Computed values

- rhombohedral MoHfCN (R3m): GGA-PBEsol average volume per atom 11 Å³/atom